Simulation summary

crystal; space group; case; method; remark; result
Al2B6N5P3; P3m1; S substituting for P (site 1 of 3), 16.7% S; r2SCAN+rVV10; doubtful; "total magnetic moment per cell 0.184 μB; largest local spin magnetic moment μ_spin 0.021 μB"
Y2CrFe; R3m; Ni substituting for Cr, 1 in 7; MACE-MPA-0 (machine-learned potential); -; energy of substitution -1.07 eV
TeO2; P2_12_12_1, orthorhombic; Ni substitutional on Te (Ni_{Te}), 12.5% Ni substitution; DFT-r2SCAN; -; "lattice constant a 4.267 Å; unit-cell parameter b 5.149 Å; cell length c 8.536 Å; average bond length at the dopant site (4 nearest neighbors) 1.960 Å; relative variation of the volume per atom -0.623 %"
Ca3Sn; P6_3/m, hexagonal; -; DFT-PBEsol; -; "electronic DOS in a window of about ±0.2 eV centered on the Fermi energy 0.337 states/eV per atom; modulus of rigidity (Hill average) 19.16 GPa; Young's modulus E in the Hill approximation 46.50 GPa; single-crystal elastic constant C11 41.69 GPa; single-crystal elastic constant C12 11.59 GPa; single-crystal elastic constant C13 19.68 GPa"